compound, space group, theory, magnetic moment per atom [Bohr magnetons per atom]
RbReO4 (rubidium perrhenate), No. 88, r2SCAN+rVV10, 0.0
Al4GeSb2Te, No. 121, r2SCAN+rVV10, 0.0